First-principles data

Within PBEsol, Cd_{Sb} in hexagonal LaAuSb in P6₃/mmc, No. 194 (1 of 12 replaced) is found to have a substitution energy E_sub of 1.57 eV.